First-principles data

With SevenNet-0 (machine-learned potential), we obtain for the Ta-W-Mo compound TaWMo$_2$ (space group Fm$\bar{3}$m, #225) an isotropic shear modulus μ (Hill approximation) of 44.68 GPa, an isotropic Young's modulus in the Voigt–Reuss–Hill (VRH) scheme of 126.6 GPa, a second-order elastic constant C$_{11}$ of 310.4 GPa, a second-order elastic constant C$_{12}$ of 225.0 GPa, a second-order elastic constant C$_{44}$ of 46.04 GPa and a Poisson's ratio (Hill) of 0.417. With DFT (PBE), we obtain for the scandium aluminum nitride Sc$_3$AlN$_4$ (space group R$\bar{3}$m, #166) an isotropic shear modulus μ (Hill approximation) of 144.4 GPa, an isotropic Young's modulus in the Voigt–Reuss–Hill (VRH) scheme of 351.8 GPa, a second-order elastic constant C$_{11}$ of 415.6 GPa, a second-order elastic constant C$_{12}$ of 117.5 GPa and a second-order elastic constant C$_{13}$ of 87.96 GPa. With PET-OMat-S (machine-learned potential), we obtain for TiNi$_3$GeSi$_3$ (space group Pm, #6) (remark: doubtful: it relaxed to a cell whose proportions differ from the given one's by over 8%) an isotropic shear modulus μ (Hill approximation) of 30.17 GPa and an isotropic Young's modulus in the Voigt–Reuss–Hill (VRH) scheme of 84.00 GPa. Calculations on the cadmium zinc selenide Cd$_2$ZnSe$_3$ (space group P3m1, #156) with PET-OMAD-S (machine-learned potential) yield an isotropic shear modulus μ (Hill approximation) of 18.17 GPa, an isotropic Young's modulus in the Voigt–Reuss–Hill (VRH) scheme of 49.00 GPa, a second-order elastic constant C$_{11}$ of 80.37 GPa, a second-order elastic constant C$_{12}$ of 40.01 GPa, a second-order elastic constant C$_{13}$ of 37.25 GPa and a second-order elastic constant C$_{33}$ of 94.64 GPa.